Calculations on CoAl (Pm-3m, #221) ([111] tensile deformation with full transverse and shear relaxation) with r²SCAN (remark: run without spin, though a magnetic state lies lower at the highest stress) yield a length of the most stretched Co–Al bond at 12.5% tensile strain of 2.747 Å, a length of the most stretched Co–Al bond at 15% tensile strain of 2.808 Å, a length of the most stretched Co–Al bond at 17.5% tensile strain of 2.869 Å, a length of the most stretched Co–Al bond at 20% tensile strain of 2.930 Å, a length of the most stretched Co–Al bond at 22.5% tensile strain of 2.991 Å and a length of the most stretched Co–Al bond at 25% tensile strain of 3.052 Å.